| compound | system | functional | remark | quadrupole coupling C_Q of ¹¹⁵In [MHz] | field-gradient asymmetry η |
|---|---|---|---|---|---|
| low-density a-InGaZnO₄ model with ρ = 5.53 g·cm⁻³ | In atom (bonded to 5 O at 2.09 to 2.15 Å), defect-free, quenched sample 3 | r2SCAN meta-GGA | such values missed their lab check, which had only other elements; a learned potential made the glass | 347 | 0.18 |